Computed values

Q: What does PET-MAD-S 1.6 (machine-learned potential) give for AlIn$_2$NAs$_2$ (space group #156)?
A: The Voigt–Reuss–Hill shear modulus is 34.51 GPa, the Young's modulus E in the Hill approximation is 89.93 GPa, the C11 is 127.1 GPa, the C12 is 50.11 GPa, the C13 is 44.78 GPa and the C33 is 152.2 GPa.

Q: What does r2SCAN+rVV10 give for Cr substituting for Cu in chalcopyrite CuGaSe2 (space group I-42d) (1 in 8)?
A: The total spin moment m$_s$ of the cell is 4.999 μ_B and the maximum local spin moment is 3.946 μ_B.

Task: estimate the DFT-PBEsol result for the Ca-Rh-Pd compound Ca$_5$RhPd$_4$ (space group #123).
Answer: formation energy per atom -0.53 eV per atom

Task: estimate the CHGNet 0.3.0 (machine-learned potential) result for the (110) surface of CrTi2Te4 (space group C2/m) (7.2 Å film).
Answer: E$_{surf}$ 0.29 J/m^2

Q: What does DFT (r2SCAN) give for the (100) surface plane of FeCuSr$_2$O$_3$S (space group #129) (9.6 Å slab)?
A: The D(E) averaged from about 0.2 eV below to about 0.2 eV above E$_F$ is 0.102 states/eV per atom, the spin polarization ratio near the Fermi energy is -17.73 % and the maximum local spin moment is 3.906 μ_B.

Task: estimate the DFT-PBEsol result for Ti$_6$Si$_2$CN$_2$ (space group #5).
Answer: D(E) averaged from about 0.4 eV below to about 0.4 eV above E$_F$ 0.505 states/eV per atom

Q: What does EAM (force field) give for TaNi5 (space group C2/m) (remark: without LO-TO splitting)?
A: The top zone-centre optical mode is 300 cm⁻¹.

Q: What does DFT (r2SCAN) give for Ag substituting for Au in NiAu2 (space group I4/mmm) (1 in 18)?
A: The lattice parameter a is 2.876 Å, the unit-cell parameter c is 10.98 Å, the average distance from the impurity site to the 12 nearest atoms is 2.812 Å and the change in average atomic volume is -0.088 %.

Q: What does DFT (r2SCAN) give for substitutional Na on the Rb site in CdRbCO$_3$F (space group #188) (site fraction 1/6)?
A: The lattice parameter a is 5.192 Å, the unit-cell parameter c is 9.011 Å, the average distance from the impurity site to the 9 nearest atoms is 2.856 Å and the change in average atomic volume is -2.241 %.

Q: What does hybrid DFT (HSE06) give for the (11-20) surface plane of beryllium zinc telluride BeZn$_2$Te$_3$ (space group #156) (4.2 Å slab)?
A: The ionization potential is 6.04 eV.

Q: What does SCAN give for Pb$_4$Se$_3$Te (space group #11) (remark: doubtful: it includes the strain energy of another functional's geometry)?
A: The formation energy per atom is -0.55 eV per atom.

Task: estimate the WC result for the (11-20) surface plane of Zn$_2$Hg$_2$SeTe$_3$ (space group #156) (10.9 Å slab).
Answer: computed minimum direct band gap 0.848 eV

Q: What does DFT-PBEsol give for a neutral vanadium-on-P antisite defect in VP$_2$O$_7$ (space group #1) (40-atom cell, μ$_i$ = μ$_i$(pure element)) (remark: doubtful: it relaxed to a cell whose proportions differ from the given one's by over 8%)?
A: The formation enthalpy is -0.45 eV.

Q: What does DFT (r2SCAN) give for scandium digermanide (space group #15)?
A: The D(E) averaged from about 0.4 eV below to about 0.4 eV above E$_F$ is 0.389 states/eV per atom.

Task: estimate the DFT-PBEsol result for the (100) surface plane of Ga$_3$NPAs (space group #44) (5.5 Å slab).
Answer: WF 4.81 eV

Q: What does HISS give for substitutional Ru on the Rh site in Sc-Rh-In compound Sc$_3$Rh$_2$In$_3$ (space group #189) (site fraction 1/6)?
A: The D(E) averaged from about 0.4 eV below to about 0.4 eV above E$_F$ is 0.459 states/eV per atom.